| formula | symmetry | system | method | remark | hole effective mass mh* harmonically averaged over directions [m_e] |
|---|---|---|---|---|---|
| Pb2P2O7 | P2_1/c, No. 14 | +4.5% biaxial strain in the (001) plane | GLLB-SC | - | 1.336 |
| BeZnSeTe | P3m1 | -3% biaxial strain in the (0001) plane | RPBE | - | 0.300 |
| Na5AlSe2S2 | P2_1, No. 4 | - | LDA | - | 1.546 |
| Ge8SSe7 | Pm, No. 6 | +1.2% shear strain between [010] and [100] | rev-vdW-DF2 | doubtful | 0.387 |
| ScInGa2O6 | R3, No. 146 | +2.25% biaxial strain in the (0001) plane | r²SCAN | doubtful | 2.050 |
| HgZn2S3 | P3m1 | +1% biaxial strain in the (0001) plane, other dimensions held | LDA | - | 0.289 |
| h-BN | - | +2% uniaxial strain along [1-100] | rev-vdW-DF2 | doubtful | 0.957 |
| MgSnO2 | P4mm | - | r2SCAN+rVV10 | - | 1.677 |
| InGaAl2P4 | P-4m2 | - | AM05 | - | 0.265 |
| Ag2ClI | P4mm | - | GFN1-xTB (tight binding) | doubtful: it relaxed to a cell whose proportions differ from the given one's by over 8% | 0.880 |
| ScAlIn2O6 | R3, No. 146 | +1.2% biaxial strain in the (10-10) plane | PBEsol | doubtful | 2.229 |
| MoS2 | - | 2D sheet | LDA | doubtful | 3.305 |